Simulation summary

We ran rev-vdW-DF2 on neutral antisite platinum on the tin sublattice (Pt_{Sn}) in tetragonal ScRuPtSn [I-4m2, tetragonal] (32-atom host supercell) and found that its density of states within about 0.4 eV of the Fermi level is 0.415 states/eV per atom.
When a (100)-oriented tetragonal CaNiO3 surface [I4/mcm, tetragonal] (slab thickness = 7.6 Å) is calculated with GGA-PBEsol, the net moment is 0.06 μB/atom.
We ran r2SCAN+SOC on Bi substituting for Sb in BaAgSbSe3 [P21/m] (1 in 4) (remark: doubtful: it includes the strain energy of another functional's geometry) and found that its substitution energy is -0.24 eV.
When a neutral Al vacancy (site 2 of 2) in PdAl3 [Pnma] (32-atom cell) is calculated with optB88-vdW, the density of states within about 0.4 eV of the Fermi level is 0.309 states/eV per atom.
When hexagonal Zr6RuSe2 [P-62m, hexagonal] is calculated with HSE12s, the volume is 19.7 Å³/atom.
When tetragonal Co2NiB [I-4, tetragonal] is calculated with PBEsol+DMFT, the calculated band gap is 0.00 eV.
When a (100)-oriented tetragonal BaGa3Al surface [I4mm, tetragonal] (slab thickness = 6.8 Å) is calculated with WC (remark: doubtful: it includes the strain energy of another functional's geometry), the surface energy is 0.83 J/m2.
We ran GGA-PBEsol on orthorhombic Rb4Sr8Bi4O19F [Fmmm, orthorhombic] (remark: doubtful) and found that its largest spin moment on one atom is 0.019 μB.
When the (0001) surface of Rh2Cu2Zn3 [R-3m] (18.1 Å film) is calculated with r²SCAN, the work function is 4.60 eV.
When neutral antisite rhodium on the niobium sublattice (Rh_{Nb}) (site 5 of 5) in tetragonal TaNb14Rh [P4/mmm, tetragonal] (32-atom host supercell) is calculated with r2SCAN+SOC, the density of states within about 0.4 eV of the Fermi level is 1.001 states/eV per atom.
When a (010)-oriented monoclinic Sc5TiAs6 surface [C2/m, monoclinic] (slab thickness = 5.7 Å) is calculated with r2SCAN+SOC, the density of states within about 0.2 eV of the Fermi level is 0.531 states/eV per atom.
When a neutral iridium monovacancy (V_{Ir}) (next to 3 Bi and 6 Y) in trigonal YIrBi [P31m, trigonal] (27-atom host supercell) is calculated with r2SCAN+D3(BJ), the density of states within about 0.4 eV of the Fermi level is 0.420 states/eV per atom.
When orthorhombic Fe2Pt3 [Fdd2, orthorhombic] is calculated with GGA-PBEsol, the volume is 14.0 Å³/atom.
We ran r2SCAN+D3(BJ)-ATM on orthorhombic Mg2Cd2ZnS5 [Imm2, orthorhombic] and found that its energy of formation is -1.22 eV/atom.
When a (10-10)-oriented film of Sc3RhAl3Sn2 (film thickness ~12 Å, plane indexed on the ordered lattice, Er replacing the outermost Sc atoms) is calculated with GGA-PBEsol, the density of states within about 0.2 eV of the Fermi level is 1.271 states/eV per atom, the spin polarisation near the Fermi level is -57.15 % and the largest spin moment on one atom is 2.462 μB.
When a (101)-oriented tetragonal La3Ta2N6 surface [I4/mmm, tetragonal] (slab thickness = 11.9 Å) is calculated with HISS, the density of states within about 0.2 eV of the Fermi level is 0.104 states/eV per atom.
We ran GGA-PBEsol on a (110)-oriented tetragonal Y3NbRu4 surface [P4/mmm, tetragonal] (slab thickness = 11.6 Å) and found that its work function is 3.77 eV.
When orthorhombic TiTaNbMo6 [Fmm2, orthorhombic] is calculated with GGA-PBEsol, the calculated band gap is 0.00 eV.
We ran SOGGA on hexagonal Na6FeS4 [P63mc, hexagonal] and found that its density of states within about 0.4 eV of the Fermi level is 0.303 states/eV per atom, its spin polarisation near the Fermi level is -99.66 % and its largest spin moment on one atom is 3.149 μB.
When tetragonal Sc6CoNiIn4 [I4/mmm, tetragonal] is calculated with r²SCAN, the energy of formation is -0.52 eV/atom.
We ran r²SCAN on a titanium-on-niobium substitution (Ti_{Nb}) in orthorhombic NbSn5 [Pmma, orthorhombic] (1-in-4 replacement) and found that its density of states within about 0.4 eV of the Fermi level is 0.440 states/eV per atom.
When tetragonal Al6As5Sb [P-4m2, tetragonal] is calculated with HSE, the calculated widest gap near the Fermi level is 1.734 eV and the calculated gap between filled and empty levels is 1.734 eV.
We ran r²SCAN on orthorhombic Cd5S3SeTe [Imm2, orthorhombic] and found that its mean electron mass is 0.12 m_e.
We ran PET-OMat-S (machine-learned potential) on trigonal Mg2BeCd3Te6 [P3m1, trigonal] and found that its shear modulus (Hill average) is 13.32 GPa, its Young's modulus (Hill average) is 35.63 GPa, its elastic constant C11 is 54.42 GPa, its elastic constant C12 is 27.44 GPa, its elastic constant C13 is 24.60 GPa and its elastic constant C33 is 67.77 GPa.